{"compound": "the reaction Ru(Me-amd)2(CO)2* + O* → Ru(Me-amd)(CO)2* + CH3NC(CH3)(O)NCH3* on Ru(0001) precovered with 7.5 O per nm²", "system": "1.59 nm² cell, Me-amd: N,N'-dimethylacetamidinate", "method": "RPBE//rev-vdW-DF2", "remark": "the barrier may be far too high, as the path may not begin at the reactant's lowest pose; the barrier may be too low, as DFT didn't follow the whole path; a lower path may have been missed; only an estimate, as no saddle converged", "energy barrier measured from the isolated adsorbed reactants [eV]": 3.10}
{"compound": "surface reaction CoCl2* + SiI3* ⟶ CoCl* + SiClI3* on the Co/Si-terminated CoSi2(110) slab", "method": "rev-vdW-DF2", "remark": "this method missed its lab check; close to its periodic image, so may depend on the cell's size; only an estimate, as no saddle converged", "energy barrier measured from the isolated adsorbed reactants [eV]": 0.88}
{"compound": "reaction HI* + O* → OH* + I* on Al/Cu-terminated θ-CuAl2(101)", "method": "optB88-vdW//rev-vdW-DF2", "remark": "the same calculation in rev-vdW-DF2 missed its lab check", "energy barrier measured from the isolated adsorbed reactants [eV]": 0.14}
{"compound": "the reaction Si2H6* + Br* → SiH3SiH2* + HBr* on Si-terminated tetragonal WSi2(112) precovered with 6.4 Br per nm²", "system": "1.24 nm² cell", "method": "optB88-vdW//rev-vdW-DF2", "remark": "the same calculation in rev-vdW-DF2 missed its lab check on clean surfaces' barriers; the surface itself rearranges; the layer rearranges into a higher form than its reference, and a lower one may exist; the layer has a lower arrangement that the search missed", "energy barrier measured from the isolated adsorbed reactants [eV]": 2.21}
{"compound": "elementary step hfac* + HCOOH* → H(hfac)* + HCOO* over Ir(100)", "system": "Hhfac: hexafluoroacetylacetone (enol), hfac: hexafluoroacetylacetonate", "method": "RPBE//rev-vdW-DF2", "energy barrier measured from the isolated adsorbed reactants [eV]": 0.45}
{"compound": "CH3C(O)CHCHCHCH* + O* -> CH2C(O)CHCHCHCH* + OH* on Pt (111)", "method": "optB88-vdW//rev-vdW-DF2", "remark": "the same calculation in rev-vdW-DF2 missed its lab check; the barrier may be too low, as DFT didn't follow the whole path", "energy barrier measured from the isolated adsorbed reactants [eV]": 1.17}
{"compound": "reaction Ni(tmeda)(CH3)Cl* + H* → Ni(tmeda)Cl* + CH4* on Al-terminated Ni2Al3(10-11)", "system": "tmeda: tetramethylethylenediamine", "method": "r2SCAN+rVV10//rev-vdW-DF2", "remark": "the same calculation in rev-vdW-DF2 missed its lab check; a bond is so stretched that an adsorbate may be little more than its pieces; the barrier may be far too high, as the path may not begin at the reactant's lowest pose; only an estimate, as no saddle converged; further bonds break past the saddle", "energy barrier measured from the isolated adsorbed reactants [eV]": 2.73}
{"compound": "cyclo[CCCH2CHCCHCHCH]* + O* → cyclo[CCCHCHCCHCHCH]* + OH* on Rh(100)", "method": "RPBE//rev-vdW-DF2", "energy barrier measured from the isolated adsorbed reactants [eV]": 1.19}